Computed values

AlB2-type YB₂, (0001) biaxial strain, ε = +1.6% | DFT-PBE | strain normal to the (0001) plane -0.652 %
platinum mercury telluride Pt₂HgTe₃ in P-3m1, no. 164, (0001) biaxial strain, ε = -1% | DFT-r2SCAN | strain normal to the (0001) plane 1.101 %
cobalt zinc oxide CoZnO₂ in P3m1, no. 156, (0001) biaxial strain, ε = +0.75% | DFT-PBE (remark: not the ground state) | strain normal to the (0001) plane -0.675 %
low quartz (SiO₂), (0001) biaxial strain, ε = +3% | DFT-PBE (remark: doubtful) | strain normal to the (0001) plane -0.644 %
Nb2S2TeSe in R3m, +1.5% biaxial strain in the (0001) plane | PBE+D3(BJ) | strain normal to the (0001) plane -0.364 %
Ge₂SiN₄ in R3m, no. 160, (0001) biaxial strain, ε = +1.5% | DFT-PBE | strain normal to the (0001) plane -0.387 %
calcium tungsten oxide Ca₃WO₆ in R-3, no. 148, (0001) biaxial strain, ε = +2% | DFT-r2SCAN | strain normal to the (0001) plane -2.151 %
lead calcium titanium oxide PbCaTi₂O₆ in R3m, no. 160, (0001) biaxial strain, ε = -1% | DFT-PBEsol | strain normal to the (0001) plane 0.716 %
TaWMoN3 in P3m1, +2% biaxial strain in the (0001) plane | DFT-PBE | strain normal to the (0001) plane -1.229 %
Sn4CuAu3 in P-3m1, +1% biaxial strain in the (0001) plane | DFT-PBE | strain normal to the (0001) plane -0.595 %
HfZr4N5 in R-3m, -2% biaxial strain in the (0001) plane | DFT-PBE | strain normal to the (0001) plane 1.712 %
magnesium zinc oxide Mg₂ZnO₃ in P-3m1, no. 164, (0001) biaxial strain, ε = +1% | DFT (LDA) | strain normal to the (0001) plane -0.566 %
C in R-3m, no. 166, (0001) biaxial strain, ε = +2.4% | rev-vdW-DF2 | strain normal to the (0001) plane 0.629 %
NbWS₃Te in P3m1, no. 156, (0001) biaxial strain, ε = -3% | PBE+D3(BJ) | strain normal to the (0001) plane 1.812 %
Al-Cu compound Al₂Cu in P-3m1, no. 164, (0001) biaxial strain, ε = +1.2% | DFT-PBE | strain normal to the (0001) plane -0.633 %
SiP₂O₇ in P6₃/m, no. 176, (0001) biaxial strain, ε = +1.5% | DFT-PBEsol | strain normal to the (0001) plane -0.410 %